Q: What does rev-vdW-DF2 give for the reaction Cu(cyclo[CCHCHCHCH])(P(CH3)3)* → Cu(P(CH3)3)* + cyclo[CCHCHCHCH]* on Al/Cu-terminated η2-CuAl(001) (axes b < c < a)?
A: The d(Cu–C) at the transition state for the bond being cleaved is 2.44 Å, the absolute value of the transition-state imaginary frequency, frozen slab is 56 cm^-1, the Q_ads^TS (Bader, net) is -1.37 e and the ΔZPE‡ (forward) is -0.04 eV.